[r2SCAN meta-GGA] hexagonal SnRh (space group P6/mmm): ρ_calc = 9.49 g cm⁻³, signed distance to the hull of all other phases (positive above) = 18 meV atom⁻¹, E_coh = 4.82 eV per atom, density of states at the Fermi level = 0.27 per eV per atom
[r2SCAN meta-GGA] chalcopyrite zinc silicon diarsenide (space group I-42d): ρ_calc = 4.71 g cm⁻³, signed distance to the hull of all other phases (positive above) = -107 meV atom⁻¹, E_coh = 3.24 eV per atom; vs observed: density = 4.7 g/cm³ (chalcopyrite)
[r²SCAN+rVV10] trigonal Ti13Se8S18 (space group P-3m1): formation energy per atom = -1.42 eV per atom
[r2SCAN meta-GGA] hexagonal Ta6InSi6N15 (space group P-62m): ρ_calc = 7.72 g cm⁻³, signed distance to the hull of all other phases (positive above) = 93 meV atom⁻¹, E_coh = 6.52 eV per atom, density of states at the Fermi level = 0.19 per eV per atom
[r²SCAN+rVV10] BiPd3Te3 (space group P3m1): total magnetic moment per atom = 0.00 μB per atom
[r2SCAN meta-GGA] trigonal Sn2Ni3Mn(0001) surface (space group P-3m1): work function Φ = 4.48 eV
[r²SCAN+rVV10] Au3VTe4 (space group P-43m), (100) surface: ionization potential = 4.39 eV
[r2SCAN meta-GGA] Cd2Al2O5 (space group Cc): signed distance to the hull of all other phases (positive above) = 62 meV atom⁻¹
[r2SCAN meta-GGA] monoclinic germanium oxide (space group Cm): formation energy per atom = -1.79 eV per atom; vs observed: GeO2 (β, trigonal, P3121): formation enthalpy = -555 kJ/mol
[r2SCAN meta-GGA] tetragonal Ga2RhNiPa (space group P4/nmm): rigidity modulus = 44 GPa, elastic modulus = 121 GPa
[RPBE] rhombohedral Ga4Co5As2(0001) surface (space group R-3m), slab: large: Ead of Cl using RPBE = 0.04 eV
[r2SCAN meta-GGA] Mg3Nb2O8 (space group Cmce): self-trapping energy of the electron polaron = 0.90 eV, depth of the electron polaron state below the conduction band minimum = 2.04 eV, energy level below the CBM of an electron self-trapped on Nb = 2.04 eV
[r2SCAN meta-GGA] tetragonal Zr3MgN4 (space group I4/mmm): bulk modulus = 240 GPa
[the single-layer tool (HSE06, on r²SCAN+rVV10's structure)] Li2VCl6 (space group R-3), orbitals: Cl Li V: band gap Eg of an isolated single layer at the HSE06 level = 2.40 eV
[HISS] tetragonal BeLi2SiSe4 (space group I-4): calculated Eg (HISS) = 3.91 eV, calculated HISS minimum direct gap minus fundamental gap = 0.00 eV
[r2SCAN meta-GGA] cubic Cu3Os5Er8 (space group Pm-3m): formation energy per atom = -0.34 eV per atom